Calculated properties

one Cl atom on free-standing graphene with a single C vacancy whose 3 rim atoms are replaced by N, at the transition state for permeation by r2SCAN+rVV10 (remark: bonds of the sheet break open) -> sheet distortion energy ΔE_dist 5.32 eV, total spin magnetic moment 0.00 Bohr magnetons
MFM capacitor at V = 0 (film: Pca21 Hf₀.₅Zr₀.₅O₂ (001), both electrodes: Ta (110)), 8 cation planes thick, ordered alloy, bcc Ta strained to fit the film, abrupt single-domain model, polarization counted from cubic fluorite, polarized from bottom to top, with one O moved from the film's outermost layer into the electrode at the top interface, one per 79 Å², neutral cell, planes counted from the interface that the polarization points away from by r2SCAN+rVV10 (remark: not checked against measurements) -> Bader charge averaged over the cations in cation plane 1 2.37 e, Bader charge averaged over the cations in cation plane 2 2.67 e, Bader charge averaged over the cations in cation plane 3 2.67 e, Bader charge averaged over the cations in cation plane 4 2.67 e, Bader charge averaged over the cations in cation plane 5 2.67 e, Bader charge averaged over the cations in cation plane 6 2.67 e
gas-phase abstraction pathway from SnCl₂ + GeH₃ to SnCl + GeH₃Cl by CCSD(T)//ωB97X-D3(BJ) (remark: the same calculation in ωB97M-V missed its lab check on activation energies; its basis overbinds saddles with such heavy atoms, so the barrier is probably too low) -> H(TS) − H(separated reactants) at 298 K on the doublet (S = 1/2) surface -5.4 kJ mol⁻¹
β-Ga₂O₃ (C2/m), Mo_Ga, Ga site with 6 O ligands, mean bond length 2.00 Å, net spin moment 0 μB when the charge is +3 and 1 μB when it is +2, metastable geometry at charge +3 by DD-r2SCAN (remark: from an extrapolated curve; such barriers missed their lab check, and real ones can be far lower) -> classical activation energy for electron capture at charge +3, from the CC diagram 1.69 eV